DFT results

With MACE-MPA-0+D3(BJ) (machine-learned potential), we obtain for a neutral O vacancy in HfGeO4 [P4/nbm] (48-atom cell, from the pure elements) a formation energy of 4.22 eV.
Calculations on a (010)-oriented surface of orthorhombic V2TiO5 [No. 63] (9.6-Å-thick slab) with DFT-r2SCAN yield a calculated VBM–CBM gap of 0.31 eV.
Calculations on the (100) surface of Cu3Sn [I4/mmm] (9.6 Å film) with r2SCAN+SOC yield a surface energy per unit area of 1.12 J/m².
Calculations on a neutral Te-on-As antisite (site 1 of 2) in Y6As3TeS2 [C2/m] (36-atom cell, from the pure elements) with MACE-MPA-0 (machine-learned potential) yield a formation energy of 1.06 eV.
With N12, we obtain for a (10-10)-oriented surface of hexagonal La3FeGa3Ge2 [No. 189] (12.3-Å-thick slab) a workfunction of 2.53 eV.
With DFT-PBEsol, we obtain for tetragonal Mg4AgCu [No. 97] a near-Fermi-level density of states (DOS, window half-width ≈ 0.2 eV) of 0.336 states/eV per atom.
With DFT-r2SCAN, we obtain for a substitutional Fe impurity at the Zn site (site 2 of 6) in rhombohedral MgZn6Se5Te2 [No. 160] (site fraction 1/18) a lattice parameter along the a axis of 4.116 angstrom, a c-axis lattice parameter of 71.23 angstrom, a mean dopant-site bond length (CN = 4) of 2.591 angstrom and a change in average atomic volume of -0.023 %.
With AM05, we obtain for the neutral Ba vacancy in tetragonal LiBaBi [No. 129] (24-atom cell, chemical potentials of the pure elements) (remark: doubtful: it includes the strain energy of another functional's geometry) a formation energy of 3.02 eV.
With HSE12s, we obtain for the (110) surface of TiTaNbMo6 [Fmm2] (8.6 Å film) a near-Fermi-level density of states (DOS, window half-width ≈ 0.2 eV) of 0.618 states/eV per atom.
Calculations on a substitutional Zn impurity at the Si site in tetragonal MgLaRhSi2 [No. 119] (site fraction 1/10) with DFT-PBEsol yield a substitution energy E_sub of 1.34 eV.
Calculations on Sn substituting for Si (site 1 of 2) in La2PtAl6Si4 [R-3m] (1 in 16) with PET-OMAD-S (machine-learned potential) yield a substitution energy E_sub of 0.44 eV.
With EAM (force field), we obtain for a (100)-oriented surface of orthorhombic Co2Pd6Ni [No. 69] (5.7-Å-thick slab) a surface energy per unit area of 1.70 J/m².
Calculations on tetragonal Ti2Pd9Ge [No. 123] with DFT-HSE06 yield a near-Fermi-level density of states (DOS, window half-width ≈ 0.4 eV) of 0.185 states/eV per atom.
With DFT (LDA), we obtain for a (100)-oriented surface of tetragonal ordered In0.5Ga0.25Al0.25Te [No. 121] (16.6-Å-thick slab) (remark: doubtful: it includes the strain energy of another functional's geometry) a surface energy per unit area of 0.27 J/m².
Calculations on a (11-20)-oriented surface of trigonal diniobium carbide [No. 164] (7.8-Å-thick slab) with DFT-PBEsol yield a surface energy per unit area of 3.26 J/m².
Calculations on a substitutional Sr impurity at the Rb site (7-fold site) in monoclinic Rb2LiAsO4 [No. 4] (site fraction 1/8) with DFT-PBEsol (remark: doubtful: it relaxed to a cell whose proportions differ from the given one's by over 8%) yield a substitution energy E_sub of -0.20 eV.
With DFT-r2SCAN, we obtain for Ag substituting for Cu in Y2Rh3Cu [R-3m] (1 in 4) a near-Fermi-level density of states (DOS, window half-width ≈ 0.4 eV) of 0.708 states/eV per atom.
Calculations on a substitutional W impurity at the Nb site (site 3 of 4) in orthorhombic ordered Ta0.375Nb0.625P [No. 38] (site fraction 1/10) with r2SCAN+SOC yield a substitution energy E_sub of 1.32 eV.
Calculations on orthorhombic MgLa2O4 [No. 64] with GW (G0W0@r2SCAN) yield a calculated widest gap in the density of states around EF of 4.944 eV and a calculated highest occupied to lowest unoccupied eigenvalue gap of 4.944 eV.
With DFT-PBEsol, we obtain for a neutral In vacancy in InBi3Te4 [I4/mmm] (40-atom cell, from the pure elements) a formation energy of 0.25 eV.
Calculations on orthorhombic La2GaSi3 [No. 69] with DFT-PBEsol yield an E_form of -0.72 eV atom⁻¹.
With DFT-PBEsol, we obtain for a (0001)-oriented surface of rhombohedral La2Y3 [No. 166] (14.5-Å-thick slab) a workfunction of 3.55 eV.
With SCAN, we obtain for orthorhombic lead hafnate [No. 46] (remark: doubtful: it includes the strain energy of another functional's geometry) an E_form of -2.79 eV atom⁻¹.
With PET-OMat-S (machine-learned potential), we obtain for rhombohedral Sc4Ni2ZnGa [No. 166] (remark: without LO-TO splitting) a highest Γ-point phonon frequency of 233 cm^-1.